DFT results

* Ta-site La in amorphous Ni50Ta50, mean over sites: DFT-r2SCAN (remark: not checked against measurements; a learned potential made the glass; only 2 sites gave a value) formation energy of the substitutional atom, bulk La and Ta references 2.70 eV
* Zr-site Nb in amorphous Cu50Zr50, mean over sites: PBEsol on r2SCAN geometries (remark: not checked against measurements; a learned potential made the glass; only 1 site gave a value) formation energy of the substitutional atom, bulk Nb and Zr references 0.64 eV
* single Sb_Ti substitution 2.2 Å below the (100) surface of TiN: r2SCAN+rVV10 on rescaled rev-vdW-DF2 geometries (remark: the same calculation in rev-vdW-DF2 missed its lab check on pure metals; run without spin, though it may be magnetic) ΔE_sub (Sb from SbH3(g) − 3/2 H2(g), Ti to Ti(s)) 7.47 eV, energy of segregation from the corresponding site 4.2 Å deep to this site (negative if favorable) 0.31 eV
* Ge on Ti's site in amorphous Ti38B25N37, mean over sites: PBEsol on r2SCAN geometries (remark: not checked against measurements; a learned potential made the glass) formation energy of the substitutional atom, bulk Ge and Ti references 3.95 eV
* substitutional Sb at the Ni site 5.0 Å below the Ni/Si-terminated NiSi(010) surface, axes b < a < c: RPBE on rescaled rev-vdW-DF2 geometries (remark: the same calculation in rev-vdW-DF2 missed its lab check on pure metals) substitution energy ΔE_sub (Sb source: SbH3 gas minus 3/2 H2, Ni sink: bulk ferromagnetic Ni) 3.38 eV
* Si/Ti-terminated Ti5Si3(0001) with one outermost Si atom replaced by Mg, Mg relaxes off the site: rev-vdW-DF2 (remark: this method missed its lab check on pure metals; not fully relaxed) formation energy of substitutional Mg on the Si site (referenced to the elemental solids) 1.73 eV
* substitutional Ge replacing one Si atom at a depth of 5.4 Å beneath the Si-terminated C49-TiSi2(021) surface, axes a < c < b: BEEF-vdW on rescaled rev-vdW-DF2 geometries (remark: the same calculation in rev-vdW-DF2 missed its lab check on pure metals; the real surface would probably be partly covered by its own adatoms) formation energy of substitutional Ge on the Si site (referenced to the elemental solids) 0.38 eV
* Co/Si-terminated CoSi2(110) with one Si atom in the outermost plane replaced by Nb: BEEF-vdW on rescaled rev-vdW-DF2 geometries (remark: the same calculation in rev-vdW-DF2 missed its lab check on pure metals) formation energy of substitutional Nb on the Si site (referenced to the elemental solids) 0.83 eV, energy of segregation from the corresponding site 3.8 Å deep to this site (negative if favorable) 0.35 eV